Simulation summary

Crystal; System; Method; Density of states within about 0.2 eV of the Fermi level [states/eV per atom]; Mean Fermi velocity [10⁵ m/s]
face-centered cubic iridium; biaxial ε∥ = -1.6%, (111) plane; HSE; 0.690; 9.800